Calculated properties

formula; symmetry; system; functional; remark; result
dissociative attachment process e + SeHI → H⁻ + SeI in the gas phase; -; -; PBE0-D3(BJ)//ωB97X-D3(BJ); not checked against measurements; thermochemical threshold energy at 0 K 2.26 eV
TiF adsorbate on (021)-oriented C49 TiSi2 terminated by its Si plane (lattice constants a < c < b); -; -; rev-vdW-DF2; this method missed its lab check; formation energy (against Ti(s), HF(g) and H2(g)) -2.69 eV
freestanding HfO2 membrane with (001) faces and 6 cation layers, derived from the polar oIII polymorph (Pca2_1); -; polar direction c, 1×2 lateral cell, positive face capped with 2 OH⁻ and negative face with 2 H⁺, 2 Lu atoms on the Hf sublattice and 1 vacant O site per 52 Å² cell, dopants confined to the outermost cation layer of the positive-polarity face; r2SCAN on r2SCAN+rVV10 geometries; "not checked against measurements; includes a lasting rearrangement of the host; sensitive to the arrangement of H"; change on doping in the vacuum-level step (polarization's positive face minus polarization's negative face) -0.10 eV
SiBr3CH3* → SiBr2CH3* + Br* on the Si-terminated tetragonal WSi2(112) surface; -; -; RPBE//rev-vdW-DF2; not checked against measurements; reaction energy (each species adsorbed separately) -1.41 eV
amorphous SiO2 surface with an OH density of 4.1 nm⁻²; -; "reaction O-H* + Hf(MeCp)2Me(OMe) → O-Hf(MeCp)2Me* + MeOH (Hf(MeCp)2Me(OMe) = methoxo(methyl)bis(methylcyclopentadienyl)hafnium) at a full inhibitor layer of butylphosphonic acid (bound by BuPO3H2 + OH* → PC4H10O3* + H2O; 3.4 per nm²), A = 1.45 nm² per cell"; optB88-vdW//r2SCAN+rVV10; "not checked against measurements; a spectator ligand has slipped on or left its metal; one patch of a glass that a learned potential made; the slab has a lower form"; reaction energy (from the separated reactants to the adsorbed products) 1.98 eV
gas-phase dissociation ZnMe(OiPr)⁻ → ZnMe⁻ + OiPr; -; -; ωB97M-V//ωB97X-D3(BJ); "not checked against measurements; the ion is at best metastable"; dissociation energy at 0 K 2.78 eV
clean Si(001)-2×1; -; "reaction SiH2Cl2(g) → SiHCl2* + H* (dissociative adsorption; SiHCl2 goes to the Ge atom and H to the Si atom) at neighbouring atoms of two dimers in one row (bare Si and bare Ge), 2.36 nm² cell"; RPBE//r2SCAN+rVV10; "r2SCAN+rVV10 missed its lab check on barriers; the path was followed in a higher electronic state"; "activation barrier (from the adsorbed state) 0.43 eV; transition-state energy (relative to the separated reactants) 0.62 eV; reverse barrier 1.51 eV; overall barrier (largest rise from any state to a later one) 0.62 eV"
gaseous N2F2; -; name: difluorodiazene; ωB97X-D3(BJ); -; "harmonic wavenumber (mode 1 of 6 in ascending order) 361 cm-1; harmonic wavenumber (mode 2 of 6 in ascending order) 580 cm-1; harmonic wavenumber (mode 3 of 6 in ascending order) 802 cm-1; harmonic wavenumber (mode 4 of 6 in ascending order) 994 cm-1; harmonic wavenumber (mode 5 of 6 in ascending order) 1015 cm-1; harmonic wavenumber (mode 6 of 6 in ascending order) 1684 cm-1"
the reaction CH2NH* → CH2N* + H* on Si-terminated NiSi2(111); -; -; RPBE//rev-vdW-DF2; not checked against measurements; reaction energy (each species adsorbed separately) 0.16 eV
monoclinic IGZO (InGaZnO4); #10; V_O–V_Zn, ordered cation arrangement, at the O site with 2 Ga and 2 Zn nearest neighbours, mean distance 1.99 Å, net magnetization 0 μB in charge state +2 and 1 μB in charge state +1, metastable structure in charge state +2; DD-r2SCAN; "may be a broken-symmetry spin state; one charge is never the lowest (negative U); such values missed their lab check"; "vertical emission energy if radiative (electron capture at charge +2) 1.82 eV; vertical photoionization energy (hole release from charge +2) 2.27 eV"
surface reaction Al(CH3CH(CH2)CH3)(Cp)(ads) → Al(Cp)(ads) + CH3CH(CH2)CH3(ads) on CoAl(110) with Al/Co termination; -; -; harmonic transition-state theory on RPBE//rev-vdW-DF2; "the program warned about an electronic state; a much lower path may exist"; "log10 of the forward rate constant in s⁻¹ (200 °C) 0.6; log10 of the forward rate constant in s⁻¹ (300 °C) 3.0; log10 of the forward rate constant in s⁻¹ (400 °C) 4.6"
amorphous HfO2 with 6.7 OH per nm²; -; "reaction O-H* + HfCp(NMe2)3 → O-Hf(C5H5)(NMe2)2* + HNMe2 (HfCp(NMe2)3 = (cyclopentadienyl)tris(dimethylamido)hafnium) at a full inhibitor layer of ethanethiol (bound by EtSH + OH* → C2H5S* + H2O; 3.3 per nm²), less one molecule per cell,, 1.19 nm² cell"; ωB97M-V//r2SCAN+rVV10; "not checked against measurements; one patch of a glass that a learned potential made"; reaction energy (from the separated reactants to the separated products) -1.35 eV
Te-doped 3C-SiC (F-43m) with 3.12% of the Si sites substituted (1.5×10²¹ cm⁻³); -; periodically repeated neutral impurity with -43m point symmetry, at the pure host's r2SCAN lattice constants, SOC not included; DFT-r2SCAN; "not checked against measurements; another form is close in energy, and other methods may prefer it"; Fermi level above the conduction band edge (undoped host with as many electrons in jellium) 0.963 eV
β-Si3N4; P63/m; Mg on Si's site next to O on N's site, charge 0, spin 1/2, on the N site with 3 Si at a mean 1.74 Å, about C1 symmetry, nucleus: Si with 4 N at 1.72 to 1.74 Å, 1.74 Å from the atom with the most spin, the lower in isotropic coupling's size of 2 such; r2SCAN on HSE06 geometries; the isotropic part lacks core polarization; "isotropic ²⁹Si hyperfine coupling a 26.6 MHz; axial ²⁹Si hyperfine coupling b (A∥ = a + 2b) 0.39 MHz"
RuCp(CO) adsorbed on Ru(10-11); -; -; rev-vdW-DF2; -; "shortest bond from adsorbate Ru to surface Ru 2.58 Å; shortest bond from adsorbate C to surface Ru 2.17 Å; shortest bond from adsorbate O to surface Ru 2.17 Å; longest Ru-C bond length within the adsorbate 2.27 Å; longest C-C bond length within the adsorbate 1.44 Å; C-O bond length within the adsorbate 1.26 Å"
cubic tantalum (Ta); #229; constant hydrostatic P = −2 GPa, tension ∥ [111], other σij relaxed, σ and ε referenced to the state under P alone; DFT-r2SCAN; -; "distance between the Ta-Ta neighbours that the load stretches most (at 0% tensile strain) 2.870 Å; distance between the Ta-Ta neighbours that the load stretches most (at 1% tensile strain) 2.899 Å; distance between the Ta-Ta neighbours that the load stretches most (at 2.5% tensile strain) 2.942 Å; distance between the Ta-Ta neighbours that the load stretches most (at 5% tensile strain) 3.014 Å; distance between the Ta-Ta neighbours that the load stretches most (at 7.5% tensile strain) 3.085 Å; distance between the Ta-Ta neighbours that the load stretches most (at 8.8% tensile strain) 3.121 Å"
bismuth-doped o-HfO2 (Pbcn), dopant content 6.25% of cation sites, compensating oxygen-vacancy content 1.56% of oxygen sites; -; relaxed lattice parameters and positions (zero stress), one Hf30Bi2O63 SQS, no configurational averaging; DFT-r2SCAN; not checked against measurements; "shortest edge of the pseudocubic cell 4.955 Å; middle edge of the pseudocubic cell 5.225 Å; longest edge of the pseudocubic cell 5.697 Å"
NiSi; Pnma; free-standing 0.67 nm thick (010) film, 4 atomic layers, with 3.5 O atoms/nm² adsorbed in an ordered layer on the top face, 300 K, current along [100], by projection on atomic spheres; DFT-r2SCAN; -; "share of the ballistic conductance (on the adsorbed O) 1.7 %; share of the ballistic conductance (layer 1 from the top, Ni/Si) 23.4 %; share of the ballistic conductance (layer 2 from the top, Ni/Si) 20.8 %; share of the ballistic conductance (layer 3 from the top, Ni/Si) 24.0 %; share of the ballistic conductance (layer 4 from the top, Ni/Si) 30.1 %"
MoSe2-MoSe2-WSe2 van der Waals stack with stacking sequence AbA-CaC-AbA from the bottom up; -; anion positions in capital letters, lowest plane first, strained to remove the lattice mismatch; DFT (LDA); not checked against measurements; "spacing between the facing atomic planes of layers 1 and 2 (from the bottom) 3.042 Å; spacing between the facing atomic planes of layers 2 and 3 (from the bottom) 3.069 Å"
reaction RuF5* + AlCl2* → RuF4* + AlCl2F* on the Al-terminated RuAl(100) surface; -; -; harmonic transition-state theory on rev-vdW-DF2; this method missed its lab check on barriers; "log10 of the forward rate constant in s⁻¹ (200 °C, per site at unit coverages) 6.5; log10 of the forward rate constant in s⁻¹ (300 °C, per site at unit coverages) 7.6; log10 of the forward rate constant in s⁻¹ (400 °C, per site at unit coverages) 8.5; log10 of the backward rate constant in s⁻¹ (300 °C, per site at unit coverages) -15.0"
W(110) (clean surface); -; "surface W atom (bonded to 10 W, and to C of the adsorbate; level with the adsorbate-free surface's top heavy atom) beside intact adsorbed imidazole, surface coverage 0.88 nm⁻²"; r2SCAN on r2SCAN+rVV10 geometries; -; "Bader charge of W (ground state) 0.23 e; Bader charge of W (with the core hole, counting its charge) -0.35 e"
gas-phase dissociation MoCl(OEt)⁻ → Mo(OEt) + Cl⁻; -; -; ωB97M-V//ωB97X-D3(BJ); not checked against measurements; dissociation energy at 0 K 2.19 eV
reaction MeCpH* → (MeCp)* + H* on Ir(211); -; MeCpH: 1-methylcyclopentadiene; r2SCAN+rVV10//rev-vdW-DF2; the same calculation in rev-vdW-DF2 missed its lab check; "activation barrier from the adsorbed reactant 0.69 eV; energy of the transition state relative to the gas-phase reactant -3.16 eV"
dissociation of adsorbed AlCl2 into adsorbed AlCl and Cl on Cu(111); -; -; harmonic transition-state theory on optB88-vdW//rev-vdW-DF2; the same calculation in rev-vdW-DF2 missed its lab check on barriers; "log10 of the forward rate constant in s⁻¹ (200 °C) 8.9; log10 of the forward rate constant in s⁻¹ (300 °C) 9.5; log10 of the forward rate constant in s⁻¹ (400 °C) 10.0; log10 of the backward rate constant in s⁻¹ (300 °C, per site at unit coverages) 12.0"